Simulation summary

With PBEsol, we obtain for Mg₄SSeTe₂ (Pmm2, No. 25) a me* of 0.22 m₀. With r²SCAN, we obtain for Zn₃Se₂S (Imm2, No. 44) a calculated density of 4.943 g cm⁻³, a mean distance to the closest neighbouring atom of 2.375 angstrom, a cell parameter a of 3.941 angstrom, a cell parameter along the b axis of 11.83 angstrom, a lattice constant c of 5.567 angstrom and an average nearest-neighbor distance around Se (CN = 4) of 2.447 angstrom. With PBEsol+D3, we obtain for the (11-20) surface plane of ZnMgO₂ (R3m, No. 160) (film 6.5 angstroms in thickness) (remark: doubtful: it includes the strain energy of another functional's geometry) a surface energy of 1.57 J/m2. With PBE, we obtain for Hf substituting for Ta in TaVC₂ (R-3m, No. 166) (25% Hf-doped) a cell parameter a of 3.089 angstrom, a lattice constant c of 14.97 angstrom, an average distance from the dopant site to its 6 nearest neighbors of 2.240 angstrom and a change in cell volume per atom of 1.212 %. Calculations on the (100) surface plane of NbTaP₂ (Imm2, No. 44) (film 8.3 angstroms in thickness) with PBE (remark: doubtful) yield a density of states within about 0.2 eV of the Fermi energy of 0.504 states/eV per atom. With MACE-MPA-0 (machine-learned potential), we obtain for the (0001) surface of α-quartz SiO2 (P3221) (10.9 Å film) a surface energy of 2.20 J/m2. As measured, SiO2 (quartz, P3121) has a mean surface energy of 0.78 J/m² (powder). Calculations on Zr₃HfN₄ (Imm2, No. 44) with PBEsol yield a formation energy from the elements of -1.88 eV per atom. With WC, we obtain for Ga₂AlInP₄ (Cm, No. 8) a harmonic average of the effective mass of holes over crystal directions of 0.256 m₀. With rigid-ion Morse (force field), we obtain for the (001) surface plane of theta-aluminum(III) oxide (film 21.9 angstroms in thickness) a surface energy of 2.47 J/m2. When Al2O3 (phase not stated) is measured, the mean surface energy is 0.905 J/m² (face). With PBEsol, we obtain for a neutral In-site vacancy (site 1 of 5) in Al₃In₅P₈ (R3m, No. 160) (calculated in a cell of 48 atoms) a mean outward relaxation of the nearest neighbours around the defect of -0.342 angstrom and a max. displacement of host atoms of 0.410 angstrom. Calculations on the (11-20) surface of CdHfO3 (R3c) (8.3 Å film) with r²SCAN yield a calculated minimum direct energy gap of 2.708 eV. With PBEsol, we obtain for the (11-20) surface of TiAlO3 (R3c) (5.0 Å film) a surface energy of 1.41 J/m2. Calculations on Cl substituting for O in delafossite CoPdO₂ (1 of 14 replaced) with r²SCAN yield a density of states within about 0.4 eV of the Fermi energy of 0.285 states/eV per atom. With rSCAN, we obtain for a 2D sheet of arsenic (Cmce, No. 64) (3-layer slab) a work function Φ of 4.31 eV. Experiment gives As (R-3m) a work function of 3.75 eV (photoelectric). Calculations on the (010) surface plane of thenardite (disodium sulfate) (Fddd, No. 70) (film 9.8 angstroms in thickness) with PBEsol yield a mean distance to the closest neighbouring atom of 1.729 angstrom, a distance between the top and bottom atomic planes of the slab of 9.197 angstrom and a minimum distance between any two atoms of 1.475 angstrom. Calculations on a neutral Na-site vacancy in CoFeNa₂F₆ (C2/m, No. 12) (calculated in a cell of 30 atoms) with PW91 yield a total spin magnetic moment of the cell of 22 μB and a maximum spin magnetic moment on a single atom of 3.783 μB. With PBE, we obtain for a neutral Cd-site vacancy in ZnCdO₂ (P3m1, No. 156) (calculated in a cell of 36 atoms) a total spin magnetic moment of the cell of 1.906 μB and a maximum spin magnetic moment on a single atom of 0.276 μB. Calculations on Sn2Ge5C (Pm) with AM05 yield a density of states within about 0.4 eV of the Fermi energy of 0.238 states/eV per atom. With PBE, we obtain for a neutral Hf-site vacancy in TaHfC₂ (R-3m, No. 166) (relative to the pure elements, supercell of 28 atoms) an E_f of 5.91 eV. Calculations on CaF2-type platinum dialuminide with r²SCAN yield a density of states within about 0.2 eV of the Fermi energy of 0.372 states/eV per atom and an average Fermi velocity of 10.44 10⁵ m/s. Calculations on the (11-20) surface plane of In₂PSb (P3m1, No. 156) (film 6.6 angstroms in thickness) with PBEsol yield an ionisation energy of 5.04 eV. With LDA, we obtain for the (100) surface of SiGe5 (I-4m2) (8.0 Å film, hydrogen-capped) an E_surf with the bulk solid and H₂ molecules as reference states of 0.145 J/m2. Calculations on InScN₂ (P4/mmm, No. 123) with PBE yield a formation energy from the elements of -0.73 eV per atom. Calculations on P substituting for S (site 4 of 4) in Sn₃TiS₆Se₂ (Cm, No. 8) (1 of 12 replaced) with PBE yield a calculated largest eigenvalue gap in the neighborhood of the Fermi level of 0.311 eV and a calculated energy gap between occupied and unoccupied states of 0.000 eV.